Calculated properties

compound	symmetry	system	theory	theoretical direct band gap [eV]
In₂Al₂PAs₃	P4̄m2	under biaxial strain of +2% in the (110) plane	PBEsol+D4	0.716